With ωB97M-V//ωB97X-D3(BJ), we obtain for the gas-phase dissociative ionization e⁻ + IrO2H → Ir(O)H + O⁺ + 2 e⁻ (remark: not checked against measurements) a reaction threshold energy from thermochemistry at 0 K of 19.45 eV.

Calculations on the gas-phase dissociative ionization e⁻ + PHMe2 → PHMe⁺ + CH3 + 2 e⁻ with CCSD(T)//ωB97X-D3(BJ) (remark: not checked against measurements) yield a reaction threshold energy from thermochemistry at 0 K of 11.75 eV.